Within r2SCAN+rVV10 with HSE06 band edges, Fm-3m GeTe(100) on F-43m GaAs(110) is found to have a valence band offset (GeTe relative to GaAs) of 0.05 eV and a conduction band offset (GeTe relative to GaAs) of -0.98 eV.
Within r2SCAN+rVV10, a Cu(111)/Ta-ended TaB2(0001) stack is found to have an ideal work of separation (W_sep) of 4.46 J/m^2, an effective work of adhesion min(W_sep, 2γ_metal) of 3.71 J/m^2, a contact angle (CA) of 0 degrees and an interfacial spacing d of 2.12 Å.
NbPt2 on a Si(100) substrate was studied in r²SCAN, where its specific interface energy γi equals 0.03 J/m^2.
ScRu on a 6H-SiC(000-1) substrate was studied in r²SCAN, where its specific interface energy γi equals 1.00 J/m^2.
Within r2SCAN with HSE06 band edges, Ti4P3 on a ZnO(10-10) substrate (remark: this method failed its lab check) is found to have an electron injection barrier of -0.19 eV and a hole injection barrier of 2.69 eV.
the interface of LaInO3 with BaSnO3, pseudomorphic on PrScO3(001) was studied in a dielectric-dependent hybrid + SOC (remark: this method failed a lab check: barrier for electrons), where its conduction band offset (BaSnO3 relative to LaInO3) equals -2.203 eV. As measured, the interface of BaSnO3 with LaInO3 (perovskite) has a conduction band offset of 1.6 eV (in size, approximate).
Within r2SCAN with HSE06 band edges, AlCr on amorphous HfSiO4 (remark: a learned potential made the glass; doubtful) is found to have a hole injection barrier of 4.907 eV.
Within r2SCAN+rVV10, Ta2GaC(0001) (P63/mmc)/Ga2AsP(112) (P-4m2) [zincblende (110)] is found to have a shortest distance across the interface of 2.49 Å and a potential step due to the interface dipole of 0.65 eV.
Within r²SCAN, Tl on a CdTe(110) substrate is found to have a specific interface energy γi of 0.11 J/m^2.
ScSi on a Si(100) substrate, with Mg segregated at the interface was studied in r²SCAN, where its specific interface energy γi equals 0.99 J/m^2.
Ni3B(010) (Pnma)/Al(111) (Fm-3m) was studied in r2SCAN+rVV10, where its separation work equals 4.58 J/m^2, its shortest distance across the interface equals 2.22 Å and its ΔΦ (Ni3B relative to Al) equals 0.79 eV.
a HoMg(110) (Pm-3m)/ScNiBi(110) (F-43m) Schottky contact was studied in r2SCAN+rVV10 with HSE06 band edges (remark: this method failed a lab check: a barrier's change between two metals on one substrate; 4f levels left out), where its electron injection barrier equals 0.21 eV and its hole injection barrier equals -0.01 eV.